Computed values

crystal, space group, case, functional, remark, result
LiTa5O13, Pc, -, r2SCAN, -, rigidity modulus 98 GPa; E 255 GPa
pyrochlore Bi2Zr2O7, -, -, r2SCAN, -, net magnetization 0.00 μB/atom
CsSc12Si2Te12, P-3m1, -, r2SCAN+rVV10, -, ΔEf -1.29 eV atom⁻¹
Zr5OsTe3, C2/m, -, r2SCAN, -, net magnetization 0.00 μB/atom
CaY3MgInSe8, Pmn21, -, r2SCAN+rVV10, -, density 4.48 g/cm^3; decomposition energy ΔEd (compound minus competing phases) 23 meV per atom; cohesive energy (E_coh) 4.77 eV atom⁻¹
BaPd2Bi2, P21/m, slab: large, r2SCAN, −1.25 eV on another face, energy of adsorption of CO (r²SCAN meta-GGA) -1.05 eV
LiMg2AlTe4, I-42m, -, r2SCAN+rVV10, -, rigidity modulus 14 GPa; E 36 GPa
FeCoPd, P4mm, -, r2SCAN, -, net magnetization 1.73 μB/atom